Calculated properties

Ti₀.₇Sc₀.₃O₁.₈₅/In₂AsP interface by DFT (r2SCAN) (remark: a learned potential made the glass; this method failed its lab check) → dielectric layer mass density 3.511 g/cm³, relative permittivity of the insulating film at optical frequencies 4.641
monoclinic Lu₂MoO₆ (C2/c) by r²SCAN+SOC → Seebeck coefficient S of the undoped material in its most conductive direction at 900 K 901 μV/K